First-principles data

| Compound | Symmetry | Theory | Remark | Result |
|---|---|---|---|---|
| triclinic C₁₀H₅ClS₃ | P1̄ | BEEF-vdW | doubtful: it includes the strain energy of another functional's geometry | E_form 0.04 eV atom⁻¹ |
| TaV5C4 | P4/m | GGA-PBEsol | - | lowest optical phonon frequency at Γ (imaginary shown as negative) 158.2 cm^-1 |